Simulation summary

crystal & symmetry & case & method & remark & result \\
\hline
amorphous multicomponent oxide with In, Ga and Zn cations in a mole ratio of 1:4:1 & - & O atom (bonded to 2 Ga and 1 Zn at 1.81 to 2.04 Å), defect-free, quenched sample 6 & r²SCAN with semicore states & such values missed their lab check; a learned potential made the glass & ¹⁷O quadrupolar coupling constant C_Q 4.89 MHz \\
BN & F-43m & Mn on B's site, charge 0, spin 2, about D2d symmetry, nucleus: B with 4 N at 1.55 to 1.57 Å, 4.44 Å from the atom with the most spin, mean of 12 alike & DD-PBE0 on HSE06 geometries & the ground state is unsure & ¹¹B isotropic HFCC 0.02 MHz; A$_{dip}$(¹¹B) (A∥ = A$_{iso}$ + 2A_dip) 0.28 MHz; boron-11 quadrupole coupling constant (QCC) -0.09 MHz; net unpaired spin inside the atomic Voronoi polyhedron 0.000 electrons \\
amorphous In2O3 & - & In atom (bonded to 6 O at 2.12 to 2.34 Å), defect-free, quenched sample 7 & LAK on r²SCAN geometries & such values missed their lab check, which had only other elements; a learned potential made the glass & quadrupole coupling constant C_Q of ¹¹⁵In 150 MHz \\
PbZrO$_3$ & Pbam, No. 55 & interstitial Co atom & r²SCAN with HSE06 band edges & a lower state may be missing; a further charge may be stable & most positive stable charge 5 e \\
amorphous GaZnO_x (Ga/Zn = 5/1) & - & O atom (of a hydroxyl; neighbours Ga at 1.91 Å (which has 5 O), Ga at 1.91 Å (6 O); H at 0.971 Å; 0.97 Å from the defect) at interstitial H (charge +1; as a hydroxyl; nearest metals Ga at 2.3 Å, Ga at 2.4 Å, Ga at 2.7 Å, Ga at 2.9 Å and Ga at 3.1 Å), 1 eV broadening, energy scale calibrated to ZnO's measured peak & LAK with a full core hole on r²SCAN geometries & such values missed their lab check; a learned potential made the glass & onset energy of the oxygen K-edge NEXAFS spectrum at the 0.25 Mb level 534.32 eV; O K-edge absorption centroid position in the 528–548 eV window 539.80 eV; O K-edge NEXAFS peak position (1st of 2) 536.3 eV; energy of the 2nd of 2 peaks in the O K-edge XANES 540.8 eV \\
interstitial H atom in the subsurface layers of the Ni/Si-terminated NiSi(010) slab & - & axes b < a < c, the most weakly bound atom of an adsorbed layer of 10.4 H atoms/nm² (6 per cell), with the others left on the surface, most stable site 2.15 to 4.3 Å deep & r²SCAN+rVV10 on rescaled rev-vdW-DF2 geometries & the same calculation in rev-vdW-DF2 missed its lab check on pure metals & energy relative to the H adatom 1.08 eV \\
the sublimation 1/3 Sn3(Me)6S3(s) → SnC2H6S(g) & - & molecular crystal, space group P21/c, 8 formula units per primitive cell & rev-vdW-DF2 & this method missed its lab check on differences between like compounds; this functional's sublimation energies depend on the pseudopotentials & heat of sublimation at 298 K 199.4 kJ/mol \\
fluorinated ($\bar{1}$11)-oriented slab of monoclinic HfO$_2$ with 18.3 × 10¹⁴ fluorine atoms per cm² & - & ligand transfer F* + Al(CH3)3 → CH3* + AlF(CH3)2, which hands CH3 to a top Hf atom (originally bonded to 5 F and 3 O), 1.31 nm² cell & ωB97M-V//r²SCAN+rVV10 & r2SCAN+rVV10 missed its lab check on barriers; a higher saddle may lie on the way; a more strongly bound state lies off this path; the starting site has a lower form; the surface is metastable, as it has a lower form & effective activation energy E$_a$,eff (largest uphill climb from any state to a later one, desorption included) 1.39 eV \\
bare GaAs(110) & - & etch step (*As)2(*AsCl)GaCl → the surface without it + GaCl(g) (GaCl leaving; once the site has reacted with 1 Cl2), 1.35 nm² cell & RPBE//r²SCAN+rVV10 & not checked against measurements; a spin crossing wasn't calculated; a structure isn't fully relaxed; it's only for a move to another site; the saddle may be that of another motion & energy barrier 2.00 eV; activation energy of the reverse reaction starting from the adsorbed products 1.09 eV \\
HfZrO4 & Pc & Al on Hf's site next to W on Hf's site, polar orthorhombic phase, Hf and Zr in alternate (001) planes, charge 0, spin 1/2, about C1 symmetry, nucleus: W with 7 O at 1.89 to 2.29 Å, part of the defect and with the most spin & r²SCAN on HSE06 geometries & transition-metal guests' couplings missed their lab check; the orbital term is left out, and may be large; the isotropic part lacks core polarization; in a test radical the isotropic part was over 25% off the all-electron value & ¹⁸³W anisotropic HFCC (A∥ − A$_{iso}$)/2 -30.9 MHz \\
sinoite (Si$_2$N$_2$O) & - & Al incorporated on the Si sublattice next to Al incorporated on the Si sublattice, charge 0, spin 1, about C1 symmetry, nucleus: Si with 1 O at 1.61 Å and 3 N at 1.70 to 1.76 Å, 4.35 Å from the atom with the most spin & DD-PBE0 on HSE06 geometries & the isotropic part lacks core polarization & ²⁹Si Fermi contact term 13.2 MHz; anisotropic ²⁹Si hyperfine constant b (A∥ = a + 2b) -0.11 MHz \\
4-cation-layer rutile (P42/mnm) GeO$_2$(110) slab in vacuum & - & 2×1 cell, with 4 HF taken up on each face per 36 Å² cell & one-shot HSE06 on r²SCAN+rVV10 orbitals and geometries & not checked against measurements & surface energy σ (mean of both faces, relative to the crystal and free HF at 0 K) -0.67 J/m²; E − E(bulk P42/mnm rutile + free HF) at 0 K -187.3 meV per cation; E$_{ads}$ per HF on the clean slab (negative if exothermic) -0.949 eV \\
hydroxylated α-Al2O3(0001), with 15.3 bridging OH per nm² & - & band of the Al-O stretch of OH bonded to two Al and Hf (the higher in wavenumber of 2 such; one mode per cell) at the reacting site before the step O-H* + (O)2HfCl2* → (O)3HfCl* + HCl (earlier: HfCl4 binds at O-H and loses Cl as HCl, then the grafted group loses Cl as HCl to another O-H), 1.4 nm² cell & rev-vdW-DF2 & such values missed their lab check in r2SCAN+rVV10; less sure, as it couples to atoms that were held & harmonic frequency 671 cm⁻¹ \\
C-type Y$_2$O$_3$ & - & Al incorporated on the Y sublattice next to Zr incorporated on the Y sublattice, charge 0, spin 1/2, on the Y site with 6 O at a mean 2.28 Å and the Y site with 6 O at a mean 2.28 Å, about C1 symmetry, nucleus: O with 4 Y at 2.23 to 2.29 Å, 2.27 Å from the atom with the most spin & PBEsol on HSE06 geometries & - & isotropic ¹⁷O HFCC -12.6 MHz; electron–nuclear dipolar coupling constant T for ¹⁷O (A∥ = A$_{iso}$ + 2T) -2.84 MHz; electric quadrupole interaction constant eQV_zz/h of O-17 -0.79 MHz; net unpaired spin inside the atomic Voronoi polyhedron 0.057 electrons \\
β-Si$_3$N$_4$(10$\bar{1}$0) slab, initially clean, following replacement of nitrogen by bromine (3.0 N nm⁻², 3 Br for each) & - & reaction N(surface) + 3 HBr(g) → 3 Br(surface) + NH3(g), 1.32 nm² cell & rev-vdW-DF2//r²SCAN+rVV10 & not checked against measurements; a rebuilt layer, which a real surface needn't reach; this coverage is unstable against its neighbours, or a lower structure was missed & average ΔE of reaction over the coverage range from zero to the present coverage -3.61 eV; mean reaction energy between 2.3 nm⁻² and this coverage -0.81 eV \\
(101) surface of α-cristobalite SiO$_2$ with 4.9 Q³ silanols per nm² & - & reaction O-H* + Ti(C5Me5)(OMe)3 → O-Ti(C5Me5)(OMe)2* + MeOH (first ligand exchange), 1.63 nm² cell & r²SCAN+rVV10 & - & Ti–O interatomic distance for the new bond in the product structure 1.86 angstrom \\
H added to a regular Si-Si bond near the interface of SiO$_2$ on unstrained Si$_{0.25}$Ge$_{0.75}$(001) & - & 0.7 Å into the Si0.25Ge0.75 from interface 2 & r²SCAN & one site in one model; not checked against measurements & detachment energy of hydrogen as a free atom, with the charge state staying at 0 1.36 eV; H binding energy E$_b$ (free-atom reference, E$_F$ at the Si$_{0.25}$Ge$_{0.75}$ VBM, positive = bound) 1.59 eV \\
Ru(chd)(CO)3 adsorbed on Ru(10-15) precovered with 1.2 chd per nm² & - & 1.69 nm² cell, chd: 1,3-cyclohexadiene & optB88-vdW//rev-vdW-DF2 & the same calculation in rev-vdW-DF2 missed its lab check on clean surfaces; an adsorbed state may be short-lived & adsorption energy E$_{ads}$ (negative = bound) -3.73 eV \\
tetragonal BaTiO$_3$ & - & Bi incorporated on the Ba sublattice & r²SCAN & the perfect host is probably unstable at 0 K & QTAIM charge of the Bi atom with the defect in the +1 charge state 1.96 e \\
the third transition state in the aqueous cleavage of the Si-O bond of Si(OSi(OH)3)2F-OSi(OH)3 (a cluster model of SiO2) by OH⁻ & - & 3 further explicit waters, etchant at 1 mol/L, associative path; at this point: Si-O breaks & B3LYP-D4/C-PCM & - & r(Si–O_leaving) 2.268 angstrom; abs(ν$_{imag}$) 170 cm⁻¹ \\
N diffusion along the Σ5 (310)[001] symmetric tilt grain boundary in fcc Ir & - & - & GGA-PBEsol & the same calculation in r2SCAN missed its lab check & Q ∥ [001] (incl. any defect formation) 0.88 eV; Q ∥ [1$\bar{3}$0] (incl. any defect formation) 0.99 eV; change in diffusion activation energy from bulk to boundary (direction of lowest activation energy) -1.23 eV; activation enthalpy of s·δ·D$_{gb}$ relative to volume diffusion, lowest-energy direction -2.91 eV \\
InGaZnO$_4$ & P2/m, No. 10 & W incorporated on the In sublattice next to a native O interstitial, with its cations ordered, on the In site with 6 O neighbours at a mean 2.19 Å, net spin 0 μB at charge +3 and 1 μB at charge +2, in a metastable form at charge +3 & DD-r²SCAN & a lower electronic state was found; one charge is never the lowest (negative U); such values missed their lab check & reorganisation energy λ for q = +3, starting at the q = +2 equilibrium geometry 3.33 eV; Huang–Rhys factor in charge state +3, starting from the geometry of charge state +2 81; effective phonon energy at charge +3, +3/+2 configuration coordinate 40 meV; reorganisation energy λ for q = +2, starting at the q = +3 equilibrium geometry 1.41 eV; Huang–Rhys factor in charge state +2, starting from the geometry of charge state +3 40; effective phonon energy at charge +2, +3/+2 configuration coordinate 32 meV \\
Ag & Fm$\bar{3}$m, No. 225 & N interstitial at the 1/2⟨110⟩ edge dislocation, Burgers vector 1/2⟨110⟩, line along ⟨112⟩, glide plane (111), one defect per 9.9 Å of line & RPBE on PBEsol geometries & the same calculation in r2SCAN missed its lab check & defect–dislocation interaction energy, with attraction counted as positive 0.24 eV \\
oxygen vacancy in amorphous mixed In–Ge oxide, metal ratio In:Ge = 5:1 & - & 23 sampled sites that can trap electrons, Fermi level at the conduction band minimum & HISS & a learned potential made the glass; not checked against measurements & fraction of sites where charge state +2 has the lowest formation energy 70 %; fraction of sites where charge state 0 has the lowest formation energy 30 % \\